Computed values

[DFT-r2SCAN] Rb2(HF)(BF4)F (Cm): electrons per atom (filled shells, Rb 4p) = 6.0, band centre from the valence band top (filled shells, Rb 4p) = -7.00 eV, electrons per atom (filled shells, B 2p) = 0.8, band centre from the valence band top (filled shells, B 2p) = -5.05 eV, electrons per atom (filled shells, H 1s) = 0.3, band centre from the valence band top (filled shells, H 1s) = -4.38 eV
[DFT-r2SCAN] Ba2CuReO6 (R-3m): electrons per atom (filled shells, O 2p) = 5.0, band centre from the valence band top (filled shells, O 2p) = -4.01 eV
[DFT-r2SCAN] Y3PSe2 (Immm): electrons per atom (filled shells, Y 4d) = 2.1, electrons per atom (filled shells, P 3p) = 3.9, band centre from the Fermi level (filled shells, P 3p) = -3.56 eV, electrons per atom (filled shells, Se 4p) = 4.6, band centre from the Fermi level (filled shells, Se 4p) = -5.01 eV
[r²SCAN+U] SrCoNbO5 (C2/c): electrons per atom (filled shells, Co 3d) = 6.8, band centre from the valence band top (filled shells, Co 3d) = -4.45 eV, electrons per atom (filled shells, Nb 4d) = 2.5, band centre from the valence band top (filled shells, Nb 4d) = -3.89 eV, electrons per atom (filled shells, O 2p) = 5.0, band centre from the valence band top (filled shells, O 2p) = -2.45 eV